Crystal & Symmetry & Functional & Result & expt. \\
\hline
FeVAsO6 & P42nm, #102 & r2SCAN+U & largest spin moment within a sphere 3.97 μB; best other order less best altermagnet -12 meV per magnetic atom & - \\
OsO(PO4) & C2/c, #15 & r²SCAN & largest spin moment within a sphere 0.99 μB; best other order less best altermagnet -32 meV per magnetic atom & - \\
Ba2Mo3O10 & C2/m & r2SCAN+U & largest spin moment within a sphere 0.51 μB & - \\
ferrous telluride (FeTe) & Cmme, #67 & r2SCAN+rVV10 & largest spin moment within a sphere 3.06 μB & FeTe (P4/nmm): ordered moment 2 μB (for Fe, approximate, slightly off-stoichiometric) \\